bismuth iodate sulfate (space group P2_1/c)
functional: r2SCAN meta-GGA
shear modulus μ: 32 GPa
modulus of elasticity: 75 GPa

Na2Li2Zn15 (space group R-3m)
functional: r2SCAN meta-GGA
minimum over directions of the r2SCAN phonon-limited resistivity ρ at room temperature: 14.75 uOhm cm